Calculations on SiO2 (P6222) with rigid-ion Morse (force field) yield an energy relative to the Fd3̄m phase of -62.10 meV atom⁻¹.